Compound  Space group  Method  Formation energy [eV atom⁻¹]
La4RuCu  C2/c, #15  r2SCAN meta-GGA  -0.2
Sc2WC2  C2/c  r2SCAN meta-GGA  -0.6
NbNi9Cu2  P4/mmm, #123  r2SCAN meta-GGA  -0.1
Sr6Pd3Zn  P21/m, #11  r2SCAN meta-GGA  -0.4
C15H13Br4NO4  P-1, #2  r²SCAN+rVV10  -0.2
Rb2NpBr4Cl2  C2/m, #12  r²SCAN+rVV10  -2.0
Ti4Mn3Ga  Pmmm, #47  r2SCAN meta-GGA  -0.2
Na3ErCl6  P21/c, #14  r²SCAN+rVV10  -2.4
Sc2Ni2Ga3  C2/m, #12  r2SCAN meta-GGA  -0.6
LuPb3  Pm-3m  r2SCAN meta-GGA  -0.2
LaTiB4  P6/mmm, #191  r2SCAN meta-GGA  -0.7
Y3Zn7Ga4  C2/m, #12  r2SCAN meta-GGA  -0.5
HfP2S7  Fddd, #70  r²SCAN+rVV10  -0.7
CuZrF6·4H2O  P21/c, #14  r²SCAN+rVV10  -2.0
ordered LaSe1.75S0.25  P1, #1  r²SCAN+rVV10  -2.1
Li3Mn2PaSe6  C2/m  r2SCAN meta-GGA  -1.3